InLiAg2Br2Cl4 (P1, no. 1) by vdW-DF3-opt1 (remark: doubtful: it includes the strain energy of another functional's geometry) -> energy of formation -1.08 eV/atom